Calculated properties

When one H2 molecule in amorphous SiO2 of ordinary density, built by bond switching (at one cell's lowest site, centred 3.09 Å from the nearest atom of the undisturbed glass, closest contact H to O 2.74 Å, at rest) is calculated with r2SCAN+rVV10 (remark: the glass is a bond-switching model), the ω_harm of the guest (highest mode, fixed host) is 4350 1/cm, the harmonic wavenumber ν̃ of the 2nd highest guest mode in a rigid glass matrix is 220 1/cm, the harmonic wavenumber ν̃ of the 3rd highest guest mode in a rigid glass matrix is 190 1/cm and the 4th highest harmonic eigenfrequency of the guest with the glass immobilised is 170 1/cm.